{"formula": "Si: the Si(001) surface with 1 Cl, 1 P and 4 H added, structure 65623b", "xc": "PBEsol", "energy relative to the initial configuration [eV]": -3.38}
{"formula": "1e15 cm⁻³ doped Al3InAs4 of thickness 0.5 µm", "xc": "PBEsol", "formation energy with respect to the binary compounds [meV per atom]": 8.6}